- GeSi₂N₄ in No. 6, ε_[001] = -2%, uniaxial: HSE06@PBE calculated Eg^dir 5.237 eV
- Ba₃SrNb₂O₉ in No. 164: HSE06@PBE calculated Eg^dir 4.859 eV